Computed values

According to LAK on r2SCAN geometries, an O atom (bonded to 2 Ga and 1 Zn; 3.29 Å from the defect) at an O vacancy (charge 0; the missing O was bonded to 1 Ga and 2 Zn; nearest metals Ga at 1.6 Å, Zn at 1.7 Å, Zn at 2.4 Å, Zn at 2.8 Å and Zn at 2.8 Å) in a-GaZnO (Ga:Zn = 1:5) (remark: such values missed their lab check; a learned potential made the glass) has a ¹⁷O quadrupolar coupling constant C_Q of 4.47 MHz.
At the LAK on r2SCAN geometries level, an O atom (bonded to 2 In and 1 Zn at 2.00 to 2.05 Å) in a-InGaZnO (In:Ga:Zn = 1:1:2) (defect-free quenched configuration #5) (remark: such values missed their lab check; a learned potential made the glass; the sign means little, as η is near 1) shows a ¹⁷O quadrupolar coupling constant C_Q of 2.33 MHz.
At the HSE06 on r2SCAN geometries level, an O atom (bonded to 1 In and 2 Ga; 3.73 Å from the defect) at an O vacancy (charge 0; the missing O was bonded to 1 In, 1 Ga and 2 Zn; nearest metals Ga at 1.5 Å, In at 1.9 Å, Zn at 2.4 Å, Zn at 2.5 Å and Zn at 3.6 Å) in underdense amorphous InGaZnO<sub>4</sub> of density 5.24 g/cm³ (remark: such values missed their lab check; a learned potential made the glass) shows a ¹⁷O quadrupolar coupling constant C_Q of 3.48 MHz.
At the LAK on r2SCAN geometries level, an O atom (bonded to 1 In, 1 Ga and 2 Zn; 3.13 Å from the defect) at an O vacancy holding one H (charge +1; as H on metal; the missing O was bonded to 2 In and 2 Zn; nearest metals Zn at 1.9 Å, In at 2.1 Å, In at 2.9 Å, Zn at 3.1 Å and Ga at 3.1 Å) in a-InGaZnO (In:Ga:Zn = 3:1:2) (remark: such values missed their lab check; a learned potential made the glass; the sign means little, as η is near 1) shows a ¹⁷O quadrupolar coupling constant C_Q of 3.04 MHz.